Calculated properties

Compound  Symmetry  System  Method  Remark  Result  measured
orthorhombic Ta₃AgAu  Fmm2, No. 42  Fmm2 site ordering  HSE  doubtful: it includes the strain energy of another functional's geometry  energy relative to the I4mm order -3.493 meV/atom  -
trigonal LaMg₂Si₂  P3̄m1, No. 164  -  GGA-PBEsol  -  density of states within about 0.2 eV of the Fermi level 0.580 states/eV per atom; shear modulus (Hill average) 27.68 GPa; Young's modulus (Hill average) 71.84 GPa; elastic constant C11 98.63 GPa; elastic constant C12 40.90 GPa; elastic constant C13 44.02 GPa  -
rhombohedral CaLa₂RhO₆  R3̄, No. 148  biaxial ε∥ = -2.25%, (0001) plane  GGA-PBEsol  -  magnetic moment 0.1 μB/atom  -
Cu  Fm-3m  -  LDA  -  elastic constant C44 98.34 GPa; Poisson's ratio (Hill average) 0.348; longitudinal speed of sound in a polycrystal 5.313 km/s; transverse speed of sound in a polycrystal 2.562 km/s; elastic Debye temperature 385.8 K  C44 75.6 GPa (fcc, single crystal, 298 K), Poisson's ratio 0.35 (fcc), longitudinal speed of sound 4760 m/s, or 4.76 km/s (fcc), transverse speed of sound 2243 m/s (polycrystal, unstressed, polarised parallel to later stress axis, EMAR), Debye temperature 310 K (fcc, X-ray diffraction)